Calculated properties

Fe-Co-Ni compound Fe2CoNi in Pmmm, no. 47 by GGA-PBEsol (remark: doubtful) => lattice parameter b 3.462 Å